crystal & case & theory & remark & result \\
\hline
clean tungsten (110) surface & reaction [C11H19O2]* + HfCp(NMe2)3 → NMe2* + [C11H19O2]Hf(C5H5)(NMe2)2* (HfCp(NMe2)3 = (cyclopentadienyl)tris(dimethylamido)hafnium) at a full inhibitor layer of 2,2,6,6-tetramethyl-3,5-heptanedione (enol) (bound by Hthd → C11H19O2* + ½ H2; 1.3 per nm²), 1.48 nm² supercell & optB88-vdW//r2SCAN+rVV10 & not checked against measurements; from a constrained structure, not a true saddle & transition-state energy (relative to the separated reactants) 5.41 eV; activation barrier (from the adsorbed state) 6.34 eV \\
Ir(111) + 15.7 Cl/nm² (adsorbed on the bare surface) & 0.76 nm² surface cell & r2SCAN+rVV10 & a rebuilt layer, which a real surface needn't reach; this method missed its lab check on level shifts & work function 7.30 eV; change in work function from the unmodified surface 1.65 eV \\